DFT results

At the HSE06 on r2SCAN+rVV10 geometries level, RP-phase Ba3Ti2O7 (under stress-free conditions) (remark: not checked against measurements) shows an energy relative to 2 perovskite BaTiO3 + 1 rock-salt BaO of -403.3 meV per formula unit.